melt-quenched amorphous InGaZnO4 (quench rate 3 K/ps), O atom (bonded to 2 In and 2 Ga; to 1 In, 2 Ga and 1 Zn without the defect; 3.91 Å from the defect) at interstitial H (charge +1; as a hydroxyl; nearest metals In at 2.3 Å, Zn at 2.4 Å, Zn at 2.4 Å, Ga at 2.7 Å and In at 2.8 Å) by HSE06 on r2SCAN geometries (remark: such values missed their lab check; a learned potential made the glass; includes a lasting rearrangement of the glass) => nuclear quadrupole coupling constant C_Q of ¹⁷O -4.72 MHz